First-principles data

Crystal  Space group  System  Functional  Result
hexagonal NbIrZn  P$\bar{6}$2m, hexagonal  lithium replacing zinc, 1 in 9  PBEsol+DMFT  largest persistent d-electron local moment in the paramagnet 0.137 μB; max. instantaneous d moment 1.748 μB
hexagonal NiCl$_2$  P6$_3$mc, hexagonal  selenium replacing chlorine (site 2 of 2), 1 in 16  LDA  total magnetic moment per cell 15 μB; maximum local spin moment 1.380 μB